{"compound": "BaSrTiSnO6", "space_group": "No. 216", "method": "PBEsol", "ΔHf [eV per atom]": -2.78}
{"compound": "ordered SnS0.25Se0.5Te0.25", "space_group": "No. 12", "method": "PBEsol", "ΔHf [eV per atom]": -0.39}
{"compound": "Hf8C3N3", "space_group": "No. 8", "system": "ordered Cm structure with 50% unlike-atom pairs", "method": "SevenNet-0 (machine-learned potential)", "ΔHf [eV per atom]": -1.21}
{"compound": "Hf2TaC3", "space_group": "I4/mmm", "method": "LDA", "ΔHf [eV per atom]": -0.94}
{"compound": "HfTa3C4", "space_group": "No. 12", "method": "PBEsol", "ΔHf [eV per atom]": -0.79}
{"compound": "Ge2InBiTe5", "space_group": "No. 156", "method": "PBE", "remark": "doubtful: it includes the strain energy of another functional's geometry", "ΔHf [eV per atom]": -0.15}
{"compound": "GeZnSSe", "space_group": "No. 187", "method": "PET-MAD-S 1.6 (machine-learned potential)", "remark": "doubtful: it includes the strain energy of another functional's geometry", "ΔHf [eV per atom]": -0.43}
{"compound": "Lu2CdS4 thiospinel", "method": "PBE", "ΔHf [eV per atom]": -1.67}